{"compound": "gas-phase ion-pair formation e⁻ + InMe2(NSi2H6) → InMe(NSi2H6)⁺ + CH3⁻ + e⁻", "method": "ωB97M-V//ωB97X-D3(BJ)", "remark": "not checked against measurements", "thermochemical threshold energy at 0 K [eV]": 9.02}
{"compound": "gas-phase negative ion formation via e⁻ + SiHF₂Cl → SiHFCl + F⁻", "method": "PBE0-D3(BJ)//ωB97X-D3(BJ)", "remark": "not checked against measurements", "thermochemical threshold energy at 0 K [eV]": 3.33}
{"compound": "gas-phase ion-pair formation e⁻ + PhEt → Ph⁻ + C2H5⁺ + e⁻", "system": "parent molecule: ethylbenzene", "method": "B2GP-PLYP-D3(BJ)//ωB97X-D3(BJ)", "remark": "not checked against measurements", "thermochemical threshold energy at 0 K [eV]": 11.33}
{"compound": "the gas-phase dissociative electron attachment e⁻ + GaCl(NMe3) → GaCl⁻ + NMe3", "method": "CCSD(T)//ωB97X-D3(BJ)", "remark": "not checked against measurements", "thermochemical threshold energy at 0 K [eV]": 0.41}
{"compound": "the gas-phase dissociative ionization e⁻ + (CH2SiH3)2 → CH2SiH3⁺ (rearranged) + CH2SiH3 + 2 e⁻", "system": "parent molecule: 1,4-disilabutane", "method": "ωB97M-V//ωB97X-D3(BJ)", "remark": "not checked against measurements", "thermochemical threshold energy at 0 K [eV]": 10.40}
{"compound": "gas-phase dissociative ionization e⁻ + Nb(O)Me → NbMe + O⁺ + 2 e⁻", "method": "r²SCAN-D4//ωB97X-D3(BJ)", "remark": "not checked against measurements", "thermochemical threshold energy at 0 K [eV]": 21.30}
{"compound": "gas-phase dissociative ionization e⁻ + ZnEtF → ZnEt + F⁺ + 2 e⁻", "method": "ωB97M-V//ωB97X-D3(BJ)", "remark": "not checked against measurements", "thermochemical threshold energy at 0 K [eV]": 22.91}
{"compound": "gas-phase electron-impact dissociative ionization e + SiH(OH)₂ → SiH(OH)⁺ + OH + 2e", "method": "B2GP-PLYP-D3(BJ)//ωB97X-D3(BJ)", "remark": "not checked against measurements", "thermochemical threshold energy at 0 K [eV]": 12.57}
{"compound": "gas-phase dissociative electron attachment e⁻ + GeMe(CF3) → Ge(CF3) + CH3⁻", "method": "CCSD(T)//ωB97X-D3(BJ)", "remark": "not checked against measurements", "thermochemical threshold energy at 0 K [eV]": 2.78}
{"compound": "gas-phase ion-pair formation e⁻ + AlCl3(SMe2) → AlCl2(SMe2)⁺ + Cl⁻ + e⁻", "method": "ωB97M-V//ωB97X-D3(BJ)", "remark": "not checked against measurements", "thermochemical threshold energy at 0 K [eV]": 7.65}
{"compound": "gas-phase dissociative electron attachment e⁻ + AsMe2Ph → AsMe2 + Ph⁻", "method": "B2GP-PLYP-D3(BJ)//ωB97X-D3(BJ)", "remark": "not checked against measurements", "thermochemical threshold energy at 0 K [eV]": 2.21}
{"compound": "dissociative electron attachment to gas-phase P(CF₃) giving P⁻ + CF₃", "method": "PBE0-D3(BJ)//ωB97X-D3(BJ)", "remark": "not checked against measurements", "thermochemical threshold energy at 0 K [eV]": 1.84}